{"compound": "MnFePt6", "space_group": "No. 123", "method": "revTPSS", "remark": "doubtful: it includes the strain energy of another functional's geometry", "heat of formation [eV atom⁻¹]": -0.29}
{"compound": "zirconium tetrachloride", "space_group": "No. 13", "measured": "formation enthalpy = -980.5 kJ/mol (single crystal, 298 K)", "method": "SevenNet-0+D3(BJ) (machine-learned potential)", "heat of formation [eV atom⁻¹]": -1.95}
{"compound": "Co3Au5", "space_group": "P4mm", "method": "DFT (LDA)", "remark": "doubtful: it includes the strain energy of another functional's geometry", "heat of formation [eV atom⁻¹]": 0.20}
{"compound": "Ge3Si3N8", "space_group": "No. 166", "method": "PBE+D3(BJ)", "heat of formation [eV atom⁻¹]": -0.61}
{"compound": "ZnB4In", "space_group": "No. 47", "method": "DFT (PBEsol)", "heat of formation [eV atom⁻¹]": 0.44}
{"compound": "CoNiSnSi", "space_group": "No. 99", "method": "DFT (LDA)", "heat of formation [eV atom⁻¹]": -0.21}
{"compound": "CdZnSe2", "space_group": "No. 156", "method": "PBE+D3(BJ)", "heat of formation [eV atom⁻¹]": -0.59}
{"compound": "Ta2NbP3", "space_group": "No. 156", "method": "DFT (r2SCAN)", "heat of formation [eV atom⁻¹]": -0.19}
{"compound": "Pb2OS", "space_group": "No. 166", "method": "r2SCAN+rVV10", "remark": "doubtful: it includes the strain energy of another functional's geometry", "heat of formation [eV atom⁻¹]": -0.91}
{"compound": "NdNiAs", "space_group": "P63/mmc", "method": "DFT (PBE)", "heat of formation [eV atom⁻¹]": -1.03}
{"compound": "Mo4Se5Te3", "space_group": "No. 6", "method": "PET-OMat-S+D3(BJ) (machine-learned potential)", "heat of formation [eV atom⁻¹]": -0.52}
{"compound": "HfZr2SiO8", "space_group": "No. 38", "method": "MACE-MPA-0 (machine-learned potential)", "heat of formation [eV atom⁻¹]": -3.17}
{"compound": "TiNbN2", "space_group": "Pmm2", "method": "DFT (PBEsol)", "heat of formation [eV atom⁻¹]": -1.48}
{"compound": "Ca2ZrTiO6", "space_group": "No. 123", "method": "DFT (PBEsol)", "heat of formation [eV atom⁻¹]": -3.18}
{"compound": "KMoAsCl2", "space_group": "No. 187", "method": "DFT (PBE)", "heat of formation [eV atom⁻¹]": -0.80}
{"compound": "Lu2GeSiO7", "space_group": "Pm", "method": "SevenNet-0 (machine-learned potential)", "heat of formation [eV atom⁻¹]": -2.97}
{"compound": "MgHgH3F", "space_group": "No. 38", "method": "DFT (LDA)", "remark": "doubtful: it includes the strain energy of another functional's geometry", "heat of formation [eV atom⁻¹]": -0.68}
{"compound": "La4Hf3O12", "space_group": "No. 148", "method": "DFT (PBEsol)", "heat of formation [eV atom⁻¹]": -3.64}
{"compound": "Li2HgSi2O6", "space_group": "R-3", "method": "DFT (PBE)", "heat of formation [eV atom⁻¹]": -1.84}
{"compound": "Nb2CPb", "space_group": "No. 194", "method": "DFT (PBEsol)", "heat of formation [eV atom⁻¹]": -0.37}
{"compound": "PtCuAl4", "space_group": "No. 65", "method": "LAK", "remark": "doubtful: it includes the strain energy of another functional's geometry", "heat of formation [eV atom⁻¹]": -0.33}
{"compound": "SnTi3C2Ge2", "space_group": "No. 156", "method": "optB88-vdW", "remark": "doubtful: it includes the strain energy of another functional's geometry", "heat of formation [eV atom⁻¹]": 0.18}
{"compound": "CrTaTe4", "space_group": "No. 10", "system": "FM", "method": "vdW-DF-cx", "remark": "doubtful: it includes the strain energy of another functional's geometry", "heat of formation [eV atom⁻¹]": -0.22}
{"compound": "LaScCO", "space_group": "No. 160", "method": "MACE-MPA-0 (machine-learned potential)", "heat of formation [eV atom⁻¹]": -1.67}